First-principles data

compound; symmetry; case; lab value; method; remark; result
(201)-oriented AlNaO2 surface; P4_12_12; -; -; r2SCAN+rVV10; may be polar; E_surf 1.69 J/m^2
Fe2O5V; C2/c; -; -; a test of r2SCAN+U's magnetic order (no splitting calculated); not an altermagnet; mean altermagnetic spin-splitting energy calculated with the HSE06 hybrid functional 0.000 eV
Sc2SbAs; R-3m; -; -; r2SCAN meta-GGA; -; "elastic shear modulus 49 GPa; elastic modulus 122 GPa"
FeBeSi; P4/nmm; -; FeBeSi (Γ): density = 5.13 g/cm³; r2SCAN meta-GGA; -; "mass per unit volume 5.20 g/cm3; formation energy with respect to competing phases 159 meV per atom; E_coh per atom 4.49 eV atom⁻¹"
KRbS2; P-62m; -; -; derived from G0W0 from HSE06; -; G0W0 correction to the HSE06 band gap 1.82 eV
Mn2MoO6Ta; R3; -; -; r2SCAN+U; -; volume per atom 11.9 Å3/atom
Bi2CaO8Pb; P2; -; -; r2SCAN meta-GGA; -; bulk modulus K 110 GPa
CuO; P4_2/mmc; -; -; derived from VASP (r2SCAN) and from the RPA on formation and cohesion (on r2SCAN's orbitals); -; RPA correction to the DFT formation energy 0.05 eV atom⁻¹
Cs2PbSn; C2/c; -; -; r2SCAN+rVV10; -; net magnetization 0.00 μB/atom
(21-30)-oriented PbTi2 surface; P6_3/mmc; -; -; r2SCAN meta-GGA; -; E_surf 1.27 J/m^2
BaN4OTh3; R3m; -; -; r2SCAN meta-GGA; -; bulk modulus K 139 GPa
BeNa2O2; I-42d; -; -; r2SCAN meta-GGA; -; "elastic shear modulus 35 GPa; elastic modulus 95 GPa"
(10-12)-oriented As2Hf3Sb surface; P6_3/mmc; -; -; r2SCAN meta-GGA; -; WF 3.54 eV
Mn2O5V; C2/c; transition: Néel; -; HSE06 fit to orders; -; "mean-field Néel temperature T_N from HSE06 energy mapping 133 K; Curie–Weiss temperature ΘCW from a spin-model fit to HSE06 energies of magnetic orders -117 K"
Co2RhSi; P-3m1; -; -; r2SCAN meta-GGA; -; "largest atomic magnetic moment 1.87 μ_B; magnetization 0.00 T; abs((N_↑ − N_↓)/(N_↑ + N_↓)) at EF 0.00 %; ferromagnetic stabilization energy relative to the lowest competing magnetic order -5 meV per magnetic atom"
Mg3MnScN4; Pmc21; -; -; r2SCAN meta-GGA; -; "mass per unit volume 3.58 g/cm3; formation energy with respect to competing phases 143 meV per atom; E_coh per atom 4.52 eV atom⁻¹; Fermi-level density of states 0.08 per eV per atom"
BeMn6Nb4Ni; P-3m1; double counting: fixed, bands: pbesol, kelvin: 600; -; PBEsol+DMFT at 600 K with a fixed double counting; -; magnetic-ion contribution to the states at the poorer edge of the DMFT gap (0 if there is no gap or a wide band sets it) 0.00 %
Bi2MnS6Sn; P4_2/nnm; -; -; r2SCAN+rVV10; -; "largest atomic magnetic moment 4.12 μ_B; magnetization 0.00 T; ferromagnetic stabilization energy relative to the lowest competing magnetic order -12 meV per magnetic atom"
MoMn; Pm-3m; -; -; r2SCAN meta-GGA; -; "elastic shear modulus 44 GPa; elastic modulus 121 GPa"
CaN12NaNi2Ti8; C2/m; u: 8.1, double counting: fixed, bands: r2scan, kelvin: 600; -; r2SCAN+DMFT at 600 K with U = 8.1 eV and a fixed double counting, paramagnetic; -; "paramagnetic DMFT band gap 0.0 eV; maximum persistent local magnetic moment along one axis in the paramagnetic state (DMFT) 0.40 μ_B; largest instantaneous local magnetic moment along one axis from DMFT 1.36 μ_B"
Ca2F3PSn; P-3m1; -; -; r2SCAN meta-GGA; -; "mass per unit volume 3.76 g/cm3; formation energy with respect to competing phases 21 meV per atom; E_coh per atom 4.84 eV atom⁻¹"
Ir2O6Pt; Pmn2_1; -; -; r2SCAN meta-GGA; -; ΔHf -0.84 eV atom⁻¹
La2V2Ge3; Immm; -; -; r2SCAN meta-GGA; -; net magnetization 0.00 μB/atom
K2ZnO(O2); Cmc21; -; -; HSE06 hybrid DFT; -; calculated smallest valence-to-conduction band separation at the same k-point 3.88 eV
IrS4Sn; C2/m; -; -; r2SCAN+rVV10; -; calculated smallest valence-to-conduction band separation at the same k-point 1.02 eV
Fe4I6S; C2; -; -; r2SCAN+U+rVV10; -; "mass per unit volume 4.27 g/cm3; formation energy with respect to competing phases 70 meV per atom"
SeSn; I4/m; -; -; G0W0 from r2SCAN (with r2SCAN's spin-orbit coupling added); -; "calculated direct QP gap (G₀W₀+SOC) 1.99 eV; calculated offset of the smallest direct gap above the band gap in G0W0 with SOC 0.45 eV"
RbK3Si4; P-43n; (210) surface; -; r2SCAN meta-GGA; -; E_surf 0.31 J/m^2
B3AsP2; Imm2; -; -; diffusion Monte Carlo on cohesion (with LDA's fixed nodes, against r2SCAN+rVV10); -; DMC correction to E_coh -0.20 eV atom⁻¹
ZrFe2Cu; R3m; -; -; r2SCAN meta-GGA; -; "mass per unit volume 7.74 g/cm3; formation energy with respect to competing phases 69 meV per atom; E_coh per atom 4.83 eV atom⁻¹; Fermi-level density of states 0.55 per eV per atom"
Cr2LaSi2; I4/mmm; -; -; r2SCAN meta-GGA; -; "mass per unit volume 5.31 g/cm3; formation energy with respect to competing phases -52 meV per atom; E_coh per atom 4.58 eV atom⁻¹; Fermi-level density of states 0.49 per eV per atom"
Mg2Ti3; I4/mmm; -; -; r2SCAN meta-GGA; -; volume per atom 19.1 Å3/atom